{"formula": "zinc-blende CSi(110) slab", "expt.": "CSi (cubic, F-43m): ionisation energy 7 eV (photoemission threshold)", "xc": "r²SCAN", "ionization energy [eV]": 5.66}
{"formula": "ZnSnSbP", "sg": "I212121", "case": "(001) surface", "xc": "r²SCAN+rVV10", "ionization energy [eV]": 4.99}
{"formula": "AlK3O3(11-1) slab", "sg": "C2/m", "xc": "r²SCAN", "ionization energy [eV]": 3.11}
{"formula": "SrIn2I8", "sg": "C2/m", "case": "(110) surface", "xc": "r²SCAN+rVV10", "ionization energy [eV]": 6.78}